DFT results

compound & space group & case & theory & remark & result \\
\hline
an adatom of H on free-standing monolayer SnO & - & - & rev-vdW-DF2 & not checked against measurements & binding energy of the free neutral atom to the sheet (positive if bound) 1.23 eV \\
[Fe(C₃H₃NS)(H₂O)₅]3+ (solvent: water) & - & octahedral, sextet, ligand bound by 1 ring N; ligand, in any protonation state: thiazole & B3LYP-D4/C-PCM with no outer waters & - & highest harmonic wavenumber 3797 cm-1 \\
amorphous MoO₃, OH coverage 4.1 nm⁻² (native MoOx model) & - & reaction Hf(NMe2)4 → Hf(NMe2)3* + NMe2* (Hf(NMe2)4 = tetrakis(dimethylamido)hafnium) at a full inhibitor layer of (dimethylamino)trimethylsilane (bound by SiMe3(NMe2) + H* → SiC3H9* + C2H7N; 2.7 per nm²), less one molecule per cell,, 1.46 nm² cell & HSE06-D3(BJ)//r²SCAN+rVV10 & not checked against measurements; one patch of a glass that a learned potential made & reaction energy (from the separated reactants to the adsorbed products) -0.61 eV \\
BN (boron nitride) & #216 & Cᵢ, charge +1, 1 unpaired electron, no free-carrier scattering, 1e20 defects/cm³ & HSE06 (partly with r²SCAN force constants) + T-matrix and Boltzmann transport & the same calculation in r2SCAN missed its lab check on dopants that give free carriers; the defect's scattering is probably a little low; leaves out scattering by the defect's spin or reorientation; from a small supercell, whose images affect the defect strongly & mean phonon-defect scattering rate from the force-constant change alone (3 THz) 0.31 ns⁻¹; mean phonon-defect scattering rate from the force-constant change alone (4 THz) 1.1 ns⁻¹; mean phonon-defect scattering rate from the force-constant change alone (6 THz) 8.0 ns⁻¹; mean phonon-defect scattering rate from the force-constant change alone (8 THz) 44 ns⁻¹; mean phonon-defect scattering rate from the force-constant change alone (12 THz) 180 ns⁻¹; mean phonon-defect scattering rate from the force-constant change alone (16 THz) 110 ns⁻¹ \\
an extra Co atom in amorphous Si3N4 & - & charge +1, mean over cells' lowest sites & DFT-r2SCAN & a learned potential made the glass; the guest binds to a flaw of the glass in some cells & Bader charge of Co 0.73 e; net spin moment 2 μB \\
w-aluminum nitride & - & (Hᵢ + O_N) complex, charge 0, Cs symmetry, local vibrational mode: the highest of 3 & DFT-r2SCAN & - & share of the mode's kinetic energy (on the defect's H) 0.98; angle of the motion from the c axis (for the defect's H) 90 degrees \\
diamond cubic silicon & #227 & (Sb_Si + Al_Si) complex, charge 0, atom: Sb with 3 Si at 2.54 to 2.55 Å and 1 Al at 2.61 Å, part of the defect & r²SCAN ΔSCF & such values missed their lab check, which had only other elements; one k-point can split like atoms by about 0.3 eV & core-level Sb 3d binding-energy shift (relative to Sb on Si's site at charge +1) -0.66 eV; initial-state part of the Sb 3d shift (relative to Sb on Si's site at charge +1) -0.69 eV; final-state (screening) part of the Sb 3d shift (relative to Sb on Si's site at charge +1) 0.03 eV \\
AlHF₂ adsorbate on Al₃Ti(110), Al-terminated & - & - & detailed balance with unit sticking on RPBE//rev-vdW-DF2 & the same calculation in rev-vdW-DF2 missed its lab check on binding energies & log10 of the desorption rate constant in s⁻¹ (200 °C) 3.7; log10 of the desorption rate constant in s⁻¹ (300 °C) 6.0; log10 of the desorption rate constant in s⁻¹ (400 °C) 7.6 \\
C & Fd-3m & Mg migration by the interstitial mechanism, path: the lowest for long-range travel, charge +2 & DFT-PBEsol & - & migration barrier 1.95 eV \\
SiClF₃* ⟶ SiClF₂* + F* at the Si-terminated (011) facet of RhSi (MnP structure type, lattice constants b < a < c) & - & - & rev-vdW-DF2 & not checked against measurements & reaction energy (each species adsorbed separately) -1.14 eV \\
bare silicon (001) wafer surface, 2×1 reconstructed & - & reaction GeH4(g) → GeH3* + H* (dissociative adsorption; GeH3 goes to the Ga atom and H to the Si atom) at the two atoms of one dimer (bare Si and bare Ga), 2.36 nm² cell & RPBE//r²SCAN+rVV10 & not checked against measurements & adsorption energy before reaction (negative if bound) 0.05 eV; reaction energy (from the separated reactants to the product) -1.11 eV \\
an O vacancy in amorphous Ga-Zn oxide (Ga:Zn = 1:1) & - & 162-atom sample no. 4 & HISS + transition-state theory with r²SCAN prefactors & a learned potential made the glass; not checked against measurements; corrected for the glass's own relaxation & log10 of the defect's diffusivity in cm²/s (at 100 °C, Fermi level at the conduction band minimum, with trapping at charge 0) -40.7; log10 of the defect's diffusivity in cm²/s (at 200 °C, Fermi level at the conduction band minimum, with trapping at charge 0) -31.9; log10 of the defect's diffusivity in cm²/s (at 300 °C, Fermi level at the conduction band minimum, with trapping at charge 0) -26.1; log10 of the defect's diffusivity in cm²/s (at 400 °C, Fermi level at the conduction band minimum, with trapping at charge 0) -22.0 \\
the gas-phase dissociative electron attachment e⁻ + SiCl2(PH3) → SiCl(PH3) + Cl⁻ & - & - & ωB97M-V//ωB97X-D3(BJ) & not checked against measurements & thermochemical threshold energy at 0 K 0.66 eV \\
aqueous Si-N acid hydrolysis of Si(OH)₃-NHSi(OH)₃ (SiN cluster model) with H₃O⁺ & - & 3 further explicit waters, etchant at 1 mol/L, associative path & B3LYP-D4/C-PCM & this method missed its lab check; ωB97M-V's Si-N barriers are far below those from measured etch rates & Gibbs energy rise at 25 °C (between the two points that set ωB97M-V's barrier) 42.7 kJ/mol \\
Sb-doped Ge (Fd-3m, 6.8×10²⁰ cm⁻³, 1.56 at.% substitutional Sb) & - & periodic array of neutral dopants, at the undoped r2SCAN lattice, no spin-orbit coupling, conduction band edge taken at L & TASK on r²SCAN geometries & not checked against measurements & shift on doping of the lowest level into which the conduction band edge splits -0.106 eV; spectral weight of the lowest level into which the conduction band edge splits 24 %; shift on doping of the second-lowest level into which the conduction band edge splits -0.052 eV; spectral weight of the second-lowest level into which the conduction band edge splits 75 % \\
conversion of Al(N(CH₃)₂)I(ad) to AlI(ad) + N(CH₃)₂(ad) on the mixed Al/Sc termination of Al₃Sc(111) & - & - & rev-vdW-DF2 & this method missed its lab check & activation barrier from the adsorbed reactant 0.71 eV \\
dissociative ionization of gaseous VCl₃(SH) by electron impact to give VCl₃ + SH⁺ + 2 e⁻ & - & - & CCSD(T)//ωB97X-D3(BJ) & not checked against measurements; some of this molecule's thresholds have a large triples correction & thermochemical threshold energy at 0 K 12.82 eV \\
bare W(110) & - & Hf atom (bonded to 4 N) of intact adsorbed Hf(NMe2)4, coverage 0.88 per nm² & PBEsol ΔSCF on r²SCAN+rVV10 geometries & its lab check passed, but had no case like this; its calibration, in a metal, may not carry over; at best metastable, as a reacted form is lower; less sure for a transition metal in a compound & core-level Hf 4f7/2 binding energy (from the Fermi level, calibrated to one measured line) 14.83 eV \\
gaseous NCl2⁻ & - & triplet, in loosely held pieces, anion of: nitrogen dichloride & B2GP-PLYP-D3(BJ)//ωB97X-D3(BJ) & - & electronic energy of the singlet relative to the triplet 0.31 eV \\
Si-terminated PtSi(011) slab (axes b < a < c) carrying adsorbed N₂ & - & - & detailed balance with unit sticking on optB88-vdW//rev-vdW-DF2 & the same calculation in rev-vdW-DF2 missed its lab check on binding energies & log10 of the desorption rate constant in s⁻¹ (200 °C) 11.9; log10 of the desorption rate constant in s⁻¹ (300 °C) 12.0; log10 of the desorption rate constant in s⁻¹ (400 °C) 12.0 \\
strontium-doped HfO₂ in the polar Pca2_1 phase, Sr on 3.12% of cation sites with compensating V_O on 1.56% of O sites & - & (001) film at -3% biaxial strain, one quasi-random Hf31SrO63 cell, single domain, axis 1 the long one and 3 along the polarization as counted from fluorite & DFT-r2SCAN & not checked against measurements; functionals disagree widely & piezoelectric constant d33,f of a clamped film (along its normal) -0.96 pm/V \\
bare Cu(111) slab & - & C atom (in C2H6N; bonded to 3 H and N; one of 2 alike) of the adsorbed product of the step SiMe3(NMe2) → SiMe3* + NMe2*, coverage 1.14 per nm² & PBEsol ΔSCF on r²SCAN+rVV10 geometries & its lab check passed, but had no case like this; the product may have lower forms & core-level C 1s binding energy (from the Fermi level, calibrated to one measured line) 284.89 eV \\
aqueous oxidation of the Si-As bond of SiH2(OH)-AsH2 (a cluster model of arsenic-doped silicon) by HO2⁻ & - & 3 further explicit waters, etchant at 1 mol/L, multistep oxidation & ωB97M-V/C-PCM//B3LYP-D4 & this method missed its lab check; the change with temperature is unreliable & log10 of the Eyring rate per bond in s⁻¹ (80 °C, 1 mol/L of etchant) 7.8 \\
gas-phase ion-pair formation e⁻ + Si(CH2SiMe3)(OMe)3 → Si(CH2SiMe3)(OMe)2⁺ + OCH3⁻ + e⁻ & - & - & PBE0-D3(BJ)//ωB97X-D3(BJ) & not checked against measurements & thermochemical threshold energy at 0 K 9.15 eV \\